Simulation summary

| Compound | Symmetry | System | Theory | Remark | Enthalpy relative to the Pmm2 phase [meV per atom] |
|---|---|---|---|---|---|
| TiZrBa$_2$O$_6$ | Fm$\bar{3}$m, #225 | at 6 GPa | rigid-ion Morse (force field) | doubtful | -22.46 |